compound; symmetry; case; method; remark; result
trigonal La3Sb2Te; P-3m1; -; TM; -; density of states within about 0.2 eV of the Fermi level 0.354 states/eV per atom
orthorhombic Pd2B; Pnnm; -3.6% biaxial strain in the (100) plane; r2SCAN-L; -; "density of states within about 0.2 eV of the Fermi level 0.273 states/eV per atom; energy relative to the unstrained cell 16.95 meV/atom; mean in-plane stress, positive in tension -5.970 GPa"
InAu2ZnAl; P3m1; -; GGA-PBEsol; -; "density of states within about 0.2 eV of the Fermi level 0.270 states/eV per atom; Drude plasma energy (mean over directions) 7.268 eV; Drude plasma energy (in the basal plane) 7.643 eV; Drude plasma energy (along c) 6.455 eV; resistivity times mean free path, ρλ (mean over directions) 11.45 10⁻¹⁶ Ω m²; resistivity times mean free path, ρλ (in the basal plane) 10.48 10⁻¹⁶ Ω m²"
tetragonal W3GeSi2; P4/mmm; -; TM; -; density of states within about 0.2 eV of the Fermi level 0.947 states/eV per atom
Ga4AlP2Sb3; R3m; on the lattice of Ga4AlP2As3; GGA-PBEsol; -; density of states within about 0.2 eV of the Fermi level 0.054 states/eV per atom
orthorhombic Ca2Mg2Au4AlGa; C222; -3% biaxial strain in the (010) plane; GGA-PBEsol; doubtful; density of states within about 0.2 eV of the Fermi level 0.418 states/eV per atom
IrIn6; P4/mmm; -3% biaxial strain in the (110) plane; OFR2; -; density of states within about 0.2 eV of the Fermi level 0.444 states/eV per atom
B4AlSb3As2; Imm2; +0.75% uniaxial strain along [001]; SCAN+rVV10; -; density of states within about 0.2 eV of the Fermi level 0.064 states/eV per atom